DFT (PBEsol) gives the (11-20) CuNiSrSi surface (R3m) (t_film = 4.0 Å) a density of states within about 0.2 eV of the Fermi level of 0.965 states/eV per atom.
r²SCAN-L predicts that TiMo2Al (F-43m) has a density of states within about 0.2 eV of the Fermi level of 1.080 states/eV per atom and a mean Fermi velocity of 2.413 10⁵ m/s.
DFT-LDA predicts that Zr3Hf2N4 (P-3m1) has a density of states within about 0.2 eV of the Fermi level of 0.515 states/eV per atom.
DFT (PBEsol) gives the (110) Ga2AuRhSr surface (P4/nmm) (t_film = 6.5 Å) a density of states within about 0.2 eV of the Fermi level of 0.535 states/eV per atom.
HISS+SOC predicts that MnWTa2 (Pmma) has a density of states within about 0.2 eV of the Fermi level of 0.436 states/eV per atom.
DFT-LDA gives IrW (P4/mmm) a density of states within about 0.2 eV of the Fermi level of 0.444 states/eV per atom and a mean Fermi velocity of 7.896 10⁵ m/s.
r2SCAN meta-GGA predicts that Cu3Co (P-6m2) has a density of states within about 0.2 eV of the Fermi level of 0.498 states/eV per atom, a mean Fermi velocity of 5.523 10⁵ m/s, a spin polarisation near the Fermi level of -37.82 %, a shear modulus (Hill average) of 62.80 GPa, a Young's modulus (Hill average) of 167.8 GPa and an elastic constant C11 of 272.1 GPa.
HSE12s predicts that the (101) PtMg2 surface (I4/mcm) (t_film = 18.9 Å) (remark: doubtful) has a density of states within about 0.2 eV of the Fermi level of 0.293 states/eV per atom.
DFT (PBEsol) gives a (11-20)-oriented slab of PtCsF6 (thickness: approx. 8 Å, indexing: ordered cell, substitution: Cl for outermost F) a density of states within about 0.2 eV of the Fermi level of 0.742 states/eV per atom.
DFT (PBEsol) predicts that the (10-10) Pd3MnMg2 surface (P-3m1) (t_film = 3.8 Å) (remark: not the ground state; doubtful) has a density of states within about 0.2 eV of the Fermi level of 0.423 states/eV per atom.
r2SCAN meta-GGA predicts that the (10-10) PdCo5 surface (P-3m1) (t_film = 13.1 Å) has a density of states within about 0.2 eV of the Fermi level of 0.814 states/eV per atom, a spin polarisation near the Fermi level of -65.31 % and a largest spin moment on one atom of 2.129 μB.
r²SCAN+SOC gives the (110) Cu2HfSc3 surface (P4/mmm) (t_film = 4.5 Å) a density of states within about 0.2 eV of the Fermi level of 1.093 states/eV per atom.
r²SCAN+rVV10 gives Si3C (Cmcm) a density of states within about 0.2 eV of the Fermi level of 0.080 states/eV per atom.
vdW-DF3-opt2 predicts that the (101) Al3Nb5 surface (I4/mcm) (t_film = 9.1 Å) has a density of states within about 0.2 eV of the Fermi level of 0.976 states/eV per atom.
HSE06 hybrid DFT gives the (11-20) surface of LaZnSi (P-6m2) (23.0 Å film) a density of states within about 0.2 eV of the Fermi level of 0.551 states/eV per atom.
DFT-LDA predicts that the (100) GaZn2CaSi surface (I-4m2) (t_film = 6.0 Å) (remark: doubtful) has a density of states within about 0.2 eV of the Fermi level of 0.415 states/eV per atom.